DFT results

At the rev-vdW-DF2 level, solid-state W(C6H6)2 (molecular crystal, space group Pa-3, 4 formula units per primitive cell, hypothetical packing copied from the Cr analogue) (remark: the crystal wasn't fully relaxed) shows a mean W–C bond distance of 2.283 Å, a shortest intermolecular C···H distance of 2.79 Å, a shortest intermolecular hydrogen–hydrogen contact distance of 2.30 Å and a shortest intermolecular carbon–carbon contact distance of 3.75 Å.
At the rev-vdW-DF2 level, solid W(C5H5)(CF3)(CO)3 (CF3 has SMILES F[C-](F)F) (molecular crystal, space group P1, 1 formula unit per primitive cell, hypothetical packing copied from the Mo analogue) shows a mean W–C bond distance of 2.221 Å, a shortest intermolecular F···C distance of 2.95 Å, a shortest intermolecular F···H distance of 2.39 Å, a shortest intermolecular O···H distance of 2.50 Å and a shortest intermolecular W···O distance of 4.19 Å.